Computed values

isolated neutral Li–Ti diatomic system, lowest-lying state found, measured from the free-atom dissociation limit
functional: scalar-relativistic MP2
remark: not checked against measurements
interatomic potential energy U(r) at r = 1.3 Å: 5.886 eV
interatomic potential energy U(r) at r = 1.4 Å: 4.352 eV
interatomic potential energy U(r) at r = 1.5 Å: 3.313 eV
interatomic potential energy U(r) at r = 1.6 Å: 2.518 eV
interatomic potential energy U(r) at r = 1.8 Å: 1.415 eV
interatomic potential energy U(r) at r = 2 Å: 0.698 eV

gaseous CH3CH2NHCH3, 10 Pa in 100 Pa of N2
functional: unimolecular rate theory on r²SCAN-D4//PBE0-D3(BJ)
remark: the same calculation in ωB97M-V missed its lab check on main-group rates
log10 of an upper bound on the summed rates of all one-step unimolecular decomposition channels in s⁻¹ at 100 °C: -23.6
log10 of an upper bound on the summed rates of all one-step unimolecular decomposition channels in s⁻¹ at 200 °C: -14.6
log10 of an upper bound on the summed rates of all one-step unimolecular decomposition channels in s⁻¹ at 300 °C: -8.7
log10 of an upper bound on the summed rates of all one-step unimolecular decomposition channels in s⁻¹ at 400 °C: -4.6
temperature where the upper bound to the summed rate of one-step unimolecular decomposition pathways equals 0.01 s⁻¹: 485 °C

bixbyite In2O3 [Ia-3, no. 206], N-N pair (NO–NO), most stable geometry for each charge state
functional: HSE06
remark: the supercell may bias an open shell's anisotropy; not checked against measurements
ΔEf (q = +2, EF = E_VBM) at a hydrostatic volume change ΔV/V0 = -1.5%: 120 meV
ΔEf (q = +2, EF = E_VBM) at a hydrostatic volume change ΔV/V0 = +1.5%: -120 meV
ΔEf at -2% biaxial strain in the (001) plane, lowest-energy defect orientation, q = +2, EF = E_VBM: 16 meV
ΔEf at +2% biaxial strain in the (001) plane, lowest-energy defect orientation, q = +2, EF = E_VBM: -233 meV
formation energy at -1% strain under [110] uniaxial stress relative to the unstrained crystal, charge state +2, energetically most favourable orientation, Fermi level at the valence band maximum: -28 meV
formation energy at +1% strain under [110] uniaxial stress relative to the unstrained crystal, charge state +2, energetically most favourable orientation, Fermi level at the valence band maximum: -47 meV

In-Ga-Zn oxide (amorphous, 3:1:1 metal atomic ratio), O atom (bonded to 1 In, 1 Ga and 2 Zn; 3.22 Å from the defect) at an O vacancy (charge +2; the missing O was bonded to 2 In, 1 Ga and 1 Zn; nearest metals Zn at 2.1 Å, In at 2.4 Å, Ga at 2.5 Å, In at 2.7 Å and Zn at 3.3 Å)
functional: r2SCAN
remark: not checked against measurements; a learned potential made the glass; includes a lasting rearrangement of the glass; without the cell's charged background, about 0.2 eV higher per unit of positive charge; with the core hole its sign may differ
initial-state oxygen 1s core-electron binding energy minus its mean value in the film without defects: 0.98 eV
initial-state contribution to the O 1s binding energy shift, referenced to the same atom with no defect present: 0.15 eV

the reaction dmpd* + O* → CH3C(CH)CHC(CH2)CH3* + OH* on Ru(0001), dmpd: 2,4-dimethylpentadienyl
functional: harmonic transition-state theory on rev-vdW-DF2
remark: this method missed its lab check on barriers
common logarithm of the rate constant of the forward reaction in s⁻¹ per site, at 200 °C and unit coverages: -1.0
common logarithm of the rate constant of the forward reaction in s⁻¹ per site, at 300 °C and unit coverages: 1.5
common logarithm of the rate constant of the forward reaction in s⁻¹ per site, at 400 °C and unit coverages: 3.2
lg(k_rev/s⁻¹) at 300 °C, site-normalised, unit coverages: 3.9

*SiH3CH3 → *SiH2CH3 + *H over Cu(111)
functional: RPBE//rev-vdW-DF2
remark: not checked against measurements
ΔE_rxn (species adsorbed separately): -0.39 eV

gas-phase reaction SiBr3CH3 → SiBr2CH3 + Br
functional: a collision-limit estimate on PBE0-D3(BJ) with Lindemann falloff
remark: not checked against measurements
common logarithm of an upper bound to k in s⁻¹ at 300 °C, N2 bath gas at 100 Pa: -16.6

amorphous InGaZnO4 of low density (4.75 g/cm³), O atom (bonded to 1 In, 1 Ga and 2 Zn; 3.41 Å from the defect) at interstitial H (charge +1; as a hydroxyl; nearest metals Zn at 2.4 Å, Ga at 2.5 Å, Zn at 2.7 Å, Zn at 3.3 Å and Zn at 3.3 Å)
functional: LAK on r²SCAN geometries
remark: such values missed their lab check; a learned potential made the glass; includes a lasting rearrangement of the glass
nuclear quadrupole coupling constant C_Q of ¹⁷O: -1.63 MHz

diamond-cubic Ge [Fd-3m, no. 227], substitutional Pt (PtGe), at the measured lattice, charge -2, atom: Ge with 1 Pt at 2.36 Å and 3 Ge at 2.42 to 2.49 Å, 2.4 Å from the defect
functional: PBEsol ΔSCF on r²SCAN geometries
remark: such values missed their lab check; one k-point can split like atoms by about 0.3 eV; less sure, as charge may have moved towards the hole
ΔEB(Ge 2p) relative to the perfect crystal: -0.60 eV

polar Pca2_1 Hf0.5Zr0.5O2(111) slab between the Mo faces of two MoN(0001) electrodes shorted together, 6 cation planes thick, ordered alloy, NiAs-type MoN strained to fit the film, abrupt single-domain model, polarization counted from cubic fluorite, at the interface that the polarization points toward
functional: r²SCAN+rVV10
remark: not checked against measurements; the electrode is strained by up to 5.4%
d(outermost film cations–first electrode plane): 2.71 Å
electrode rumpling (first atomic layer): 0.21 Å
net charge of the nearer electrode half by Bader partitioning, normalised to interface area: 1.13 e/nm²
mean Bader charge q_Bader of the film's outermost O: -1.31 e
furthest extent of the film's oxygen beyond its last cation layer towards the electrode: 1.11 Å

polar o-ZrO2 with 6.25% of the cations replaced by La and 1.56% of the O sites left vacant as compensation, (111) thin film under 0% biaxial strain, one quasirandom Zr30La2O63 supercell
functional: HSE06 on r²SCAN+rVV10 geometries
remark: not checked against measurements
theoretical energy gap (counting any defect levels): 4.91 eV

clean TiN(100), MoCl5 adsorbed on a full inhibitor layer of CF3COOH (bound by CF3COOH → C2O2F3* + ½ H2; 5.6 per nm²), 1.78 nm² surface unit cell
functional: rev-vdW-DF2//r²SCAN+rVV10
remark: not checked against measurements
energy change on adsorption of the intact molecule (negative if bound): -0.29 eV